Simulation summary

Task: estimate the r2SCAN+rVV10 result for C$_8$H$_{14}$F$_2$O$_5$ [P$\bar{1}$].
Answer: electron effective mass m* 4.00 m0

Q: What does r2SCAN+rVV10 give for C$_{14}$H$_{12}$N$_2$O$_4$ [P$\bar{1}$]?
A: The electron effective mass m* is 3.10 m0.